formula	symmetry	functional	compression modulus [GPa]
Sc6Sn2O	Fm-3m	r2SCAN+rVV10	87
Pt5Al3	Pbam	r2SCAN meta-GGA	221
Zn35VO36	P3m1	r2SCAN meta-GGA	148
Na6UMo4O18	P-1	r2SCAN meta-GGA	23